(101̄1)-oriented TiIr₃ surface (P6₃/mmc, #194), 9.6 Å slab / HISS / work function: 4.60 eV
SrZn2Sn2 (P21/m), (100) surface, 18.7 Å film / rev-vdW-DF2 / work function: 3.78 eV